Simulation summary

Within r2SCAN, Ga4Nb2Zr (I4/mmm) is found to have a Re(ε) at 633 nm of 3.8 and an imaginary part of the dielectric function at 633 nm of 18.
BaCrF5 (C2/c) was studied in r²SCAN+U shifted to the HSE06 gap, where its refractive index along the c axis at 589 nm equals 1.46, its real part of the refractive index for E ∥ b at 589 nm equals 1.48 and its RI (589 nm, ⊥ bc plane) equals 1.50.